Simulation summary

GGA-PBE run on LiAuRe2O8 in I-4, No. 82 (remark: doubtful: it includes the strain energy of another functional's geometry) finished: energy of formation = -1.44 eV/atom
r2SCAN+rVV10 run on GeSb2Te4 in I-4m2, No. 119 finished: energy of formation = 0.01 eV/atom; vs experimental value: GeSb2Te4 (phase not stated): formation enthalpy = -92 kJ/mol
GGA-PBE run on K3NaCr2O8 in P-3m1, No. 164 finished: energy of formation = -2.03 eV/atom
GGA-PBE run on SrCaRuO4 in I4mm, No. 107 finished: energy of formation = -2.10 eV/atom
PET-OMat-S+D3(BJ) (machine-learned potential) run on In3GaAlSb5 in Cm, No. 8 finished: energy of formation = -0.04 eV/atom
PET-OMat-S (machine-learned potential) run on antiperovskite Mn3AlN in Pm-3m finished: energy of formation = -0.41 eV/atom
GGA-PBE run on CuNbO3 in R-3c, No. 167 (remark: doubtful: it includes the strain energy of another functional's geometry) finished: energy of formation = -1.85 eV/atom
vdW-DF run on BaSrSn2S6 in P-6m2, No. 187 (remark: doubtful: it includes the strain energy of another functional's geometry) finished: energy of formation = -1.13 eV/atom
AM05 run on WMoSe6 in Cmmm (remark: doubtful: it includes the strain energy of another functional's geometry) finished: energy of formation = 0.17 eV/atom
SevenNet-0 (machine-learned potential) run on In2GaBAs4 in Pm, No. 6 finished: energy of formation = -0.03 eV/atom
r²SCAN run on LaBiAl2O6 in P-3m1, No. 164 finished: energy of formation = -2.68 eV/atom
GGA-PBE run on ordered Al0.75In0.25N in I4/mmm, No. 139 (remark: doubtful: it includes the strain energy of another functional's geometry) finished: energy of formation = -0.81 eV/atom
PBE+D3(BJ) run on InB4P5 in Cm, No. 8 finished: energy of formation = -0.20 eV/atom
optB88-vdW run on Ga6P5As in Cm, No. 8 finished: energy of formation = -0.40 eV/atom
DFT-LDA run on ordered In0.5Sc0.5N in P3m1, No. 156 (remark: doubtful: it includes the strain energy of another functional's geometry) finished: energy of formation = -1.05 eV/atom
r²SCAN run on In3Al2As3Sb2 in R3m, No. 160 finished: energy of formation = -0.34 eV/atom